ZrMo2O8 (zirconium(IV) molybdate) (space group Pmn21, no. 31), (001) in-plane biaxial strain of -1.6%
functional: r2SCAN
remark: without LO-TO splitting
highest Γ-point phonon frequency: 1021 1/cm

Ti2MgC (space group R3m, no. 160)
functional: HSE06
atomic volume: 15.3 Å³/atom

Ir2FeTa (space group I-4m2, no. 119)
functional: PET-OMat-S (machine-learned potential)
remark: not the ground state
VRH shear modulus G: 125.6 GPa
polycrystalline Young's modulus (Hill): 310.8 GPa
elastic modulus C11: 354.6 GPa
elastic modulus C12: 190.9 GPa
elastic modulus C13: 115.1 GPa
elastic modulus C33: 266.4 GPa

Ga2Na2OSe3 (space group C2, no. 5), -0.5% [010] uniaxial strain
functional: r2SCAN
longest Se bond length in the first coordination shell: 2.427 angstrom
average Poisson strain: 0.213 %

Ni7Li (space group Fm-3m, no. 225)
functional: r2SCAN
magnetization M: 0.54 μB/atom

PdIrCa (space group Imma, no. 74)
functional: PBEsol
vL (polycrystal): 4.681 km s⁻¹
polycrystalline transverse sound velocity: 2.474 km s⁻¹
ΘD (elastic): 315.1 K

InCu4La (space group F-43m, no. 216), (001) in-plane biaxial strain of -2%
functional: r2SCAN+D3(BJ)
atomic volume: 16.0 Å³/atom

Sn2Ir4Cu3 (space group P-3m1, no. 164)
functional: r2SCAN
density: 15.06 g/cc
average distance from each atom to its closest neighbor: 2.622 angstrom
cell parameter a: 4.326 angstrom
unit cell dimension c: 8.142 angstrom
average Sn-site bond length (8 nearest neighbors): 2.660 angstrom